* MoRe2Se4 in P-1: r2SCAN+rVV10 formation enthalpy -0.55 eV per atom
* BiSrAsO6 in P312, #149: r²SCAN formation enthalpy -1.69 eV per atom